Computed values

formula	space group	theory	result
Ga2IrNi9	P4/mmm	r2SCAN meta-GGA	mean Bader basin volume V_Bader of Ni 10.8 Å³; mean Bader basin volume V_Bader of Ir 15.9 Å³; mean Bader basin volume V_Bader of Ga 11.1 Å³
Rb3AgGe4	Pmmn	r2SCAN meta-GGA	mean Bader basin volume V_Bader of Rb 31.9 Å³; mean Bader basin volume V_Bader of Ag 27.5 Å³; mean Bader basin volume V_Bader of Ge 36.2 Å³
InHf4GeC2	P-6m2	r2SCAN meta-GGA	mean Bader basin volume V_Bader of Hf 13.7 Å³; mean Bader basin volume V_Bader of In 27.5 Å³; mean Bader basin volume V_Bader of Ge 23.4 Å³; mean Bader basin volume V_Bader of C 14.1 Å³
ordered CsHg0.5Zn0.5F3	Fm-3m	r2SCAN meta-GGA	mean Bader basin volume V_Bader of Cs 30.1 Å³; mean Bader basin volume V_Bader of Hg 17.6 Å³; mean Bader basin volume V_Bader of Zn 8.6 Å³; mean Bader basin volume V_Bader of F 13.7 Å³
Hf2Ni3As3	Pnma	r2SCAN meta-GGA	mean Bader basin volume V_Bader of Hf 13.7 Å³; mean Bader basin volume V_Bader of Ni 11.9 Å³; mean Bader basin volume V_Bader of As 19.2 Å³
InCuNiNb	F-43m	r2SCAN meta-GGA	mean Bader basin volume V_Bader of Nb 14.8 Å³; mean Bader basin volume V_Bader of Ni 14.3 Å³; mean Bader basin volume V_Bader of Cu 13.6 Å³; mean Bader basin volume V_Bader of In 16.7 Å³
Sc8Al2Sn	C2/m	r2SCAN meta-GGA	mean Bader basin volume V_Bader of Sc 16.4 Å³; mean Bader basin volume V_Bader of Al 33.6 Å³; mean Bader basin volume V_Bader of Sn 40.8 Å³
rhombohedral HoOF	-	r2SCAN meta-GGA	mean Bader basin volume V_Bader of Ho 12.6 Å³; mean Bader basin volume V_Bader of O 13.6 Å³; mean Bader basin volume V_Bader of F 12.1 Å³
CuDy2B8O16	P21/c	r²SCAN+U	mean Bader basin volume V_Bader of Dy 13.1 Å³; mean Bader basin volume V_Bader of Cu 9.2 Å³; mean Bader basin volume V_Bader of B 1.4 Å³; mean Bader basin volume V_Bader of O 13.6 Å³
Al2PdIrSr	P4/nmm	r2SCAN meta-GGA	mean Bader basin volume V_Bader of Sr 17.6 Å³; mean Bader basin volume V_Bader of Ir 36.8 Å³; mean Bader basin volume V_Bader of Pd 26.0 Å³; mean Bader basin volume V_Bader of Al 8.3 Å³
Ga4Pd2Sr3	C2/m	r2SCAN meta-GGA	mean Bader basin volume V_Bader of Sr 20.1 Å³; mean Bader basin volume V_Bader of Pd 29.6 Å³; mean Bader basin volume V_Bader of Ga 26.0 Å³
Ni12NbTi3	P4/mmm	r2SCAN meta-GGA	mean Bader basin volume V_Bader of Ti 8.8 Å³; mean Bader basin volume V_Bader of Nb 12.2 Å³; mean Bader basin volume V_Bader of Ni 12.2 Å³